Al9Ni2Co4 (No. 146); rMS-RPBEl (remark: doubtful: it includes the strain energy of another functional's geometry); enthalpy of formation -0.5 eV atom⁻¹
InAuNb (No. 194); r2SCAN; atomic volume 19 A^3/atom
GaIn4Te3Se2 (No. 12), neutral Ga-on-In antisite (site 1 of 2), 30-atom host supercell, chemical potentials taken from the elemental phases; PBEsol; ΔE_f 0.2 eV
PbSn2Cd3Na3K3S12 (No. 5); MS2 (remark: doubtful: it includes the strain energy of another functional's geometry); enthalpy of formation -0.8 eV atom⁻¹
Ba5CaMg4 (P4/mmm), (101) surface, 4.2 Å film; r2SCAN; E_vac − E_F 2.6 eV
Pt3Al (I4/mcm), Ni substituting for Pt (site 1 of 2), 1 in 24; HSE12; average DOS within approximately ±0.4 eV of the Fermi level 0.384 states/eV per atom
AuPt (No. 129), neutral Pt-on-Au antisite, supercell of 36 atoms, under platinum-rich conditions; SG4 (remark: doubtful: it includes the strain energy of another functional's geometry); ΔE_f 0.3 eV
rock-salt titanium(IV) carbide (No. 225), Ti-site Pd, 1 out of 16; r2SCAN; a-axis length 4.331 angstrom; average distance from the impurity site to the 6 nearest atoms 2.201 angstrom; ΔV/V (per-atom volumes) 0.258 %
W2V2S5Te3 (P3m1), neutral W vacancy (next to 6 Te), 36-atom cell; rVV10; average outward displacement of the defect's nearest neighbors -0.071 angstrom; maximum host-atom displacement Δr_max 0.097 angstrom
MgZrTiO5 (C2/m); r2SCAN; atomic volume 12 A^3/atom
BaSrCd2 (R3m); r2SCAN+SOC; average DOS within approximately ±0.4 eV of the Fermi level 0.893 states/eV per atom
HgGd (No. 221); PBEsol+SOC; net magnetic moment μ 3.7 μB per atom
Al3Co (No. 194), neutral Al-on-Co antisite, supercell of 32 atoms, under aluminum-rich conditions; OFR2 (remark: doubtful: it includes the strain energy of another functional's geometry); ΔE_f 2.3 eV
Zn3MgSe3Te (11-20) (No. 160), 8.2-Å-thick slab; HISS+SOC; VBM depth below vacuum 6.3 eV
ZrIrSi (Pnma), (100) surface, 9.8 Å film; HSE06 (remark: doubtful: it includes the strain energy of another functional's geometry); surface energy per unit area 2.7 J/m^2
Cu3NiTe4 (P-43m); r2SCAN; average DOS within approximately ±0.4 eV of the Fermi level 0.660 states/eV per atom
SnTaTi2 (No. 131), neutral Ta vacancy, 32-atom host supercell, chemical potentials taken from the elemental phases; vdW-DF2 (remark: doubtful: it includes the strain energy of another functional's geometry); ΔE_f 0.2 eV
InPd (No. 221), In-site Rh, 25% Rh-doped; PBEsol; average DOS within approximately ±0.4 eV of the Fermi level 0.658 states/eV per atom
Pb2GeSe4 (No. 40); r2SCAN; enthalpy of formation -0.5 eV atom⁻¹
TlAgO2 (11-20) (No. 166), 3.4-Å-thick slab; LDA; CBM depth below vacuum 5.4 eV
Ni2ZnBa3O6 (No. 5); r2SCAN; Voigt–Reuss–Hill shear modulus 34.70 GPa; VRH-averaged elastic modulus E 92.55 GPa; largest on-site spin moment 1.545 Bohr magnetons; mixing enthalpy with respect to P3121 BaZnO2 and P3121 BaNiO2 6.597 meV/atom; Hill-averaged Poisson ratio 0.333; longitudinal sound velocity v_l (polycrystalline) 4.907 km s⁻¹
Sn3TaSSe7 (No. 6); PBEsol; average DOS within approximately ±0.4 eV of the Fermi level 0.205 states/eV per atom
MgZn2Al2 (I4/mmm), (100) surface, 5.8 Å film; PBEsol (remark: doubtful); average DOS within approximately ±0.2 eV of the Fermi level 0.508 states/eV per atom
Ta2PdTe6 (No. 12), sheet, 1-layer; HSE06 (remark: doubtful: it includes the strain energy of another functional's geometry); enthalpy of formation -0.5 eV atom⁻¹
AuCuCs2Cl6 (No. 139); MACE-MPA-0 (machine-learned potential); enthalpy of formation -1.2 eV atom⁻¹
RhIrFeV (No. 119); PBEsol (remark: doubtful); average DOS within approximately ±0.4 eV of the Fermi level 0.915 states/eV per atom; largest on-site spin moment 2.318 Bohr magnetons
NiPt2Co (11-20) (No. 166), 5.3-Å-thick slab; EAM (force field); surface energy per unit area 2.6 J/m^2
GaZnZr4C2 (11-20) (No. 187), 8.2-Å-thick slab; LDA; average DOS within approximately ±0.2 eV of the Fermi level 0.654 states/eV per atom
Ni2Sc2Si (No. 15); PBEsol; Debye temperature derived from elastic moduli 404.2 K
Al3Ag5 (No. 160); r2SCAN+D3(BJ)-ATM; computed band-gap energy 0.0 eV
NaLiTe (P-62m); r2SCAN; computed largest E_g near the Fermi energy 2.927 eV; computed ε(lowest unoccupied) − ε(highest occupied) 2.927 eV
TaNbSi (Fmmm); PBEsol (remark: without LO-TO splitting); maximum zone-center phonon frequency (no LO-TO splitting) 429 1/cm